Simulation summary

[DFT (r2SCAN)] FeCoIr2 in P4/mmm: energy of formation = -0.04 eV per atom
[DFT (r2SCAN)] CoCl2·2H2O in Cmce: energy of formation = -1.03 eV per atom [experimental value: CoCl2(H2O)2 (C2/m): formation enthalpy -220.6 kcal/mol (298.15 K)]
[DFT-PBE] scheelite KReO4: energy of formation = -1.95 eV per atom [experimental value: formation enthalpy -264.02 kcal/mol (298 K)]
[r2SCAN+rVV10] ordered CsI0.75Cl0.25 in P4/mmm: energy of formation = -1.92 eV per atom
[r2SCAN+D4] PBr5 in P-43m: energy of formation = -0.35 eV per atom [experimental value: PBr5 (Pbcm): formation enthalpy -269.6 kJ/mol, or -0.4657 eV/atom (298 K)]
[PBE0] Cs2AsF5 in I4mm: energy of formation = -2.57 eV per atom
[DFT (r2SCAN)] CsAlGeSi4 in I-4m2: energy of formation = -0.02 eV per atom
[DFT (r2SCAN)] Cs2NiO3 in Immm: energy of formation = -1.10 eV per atom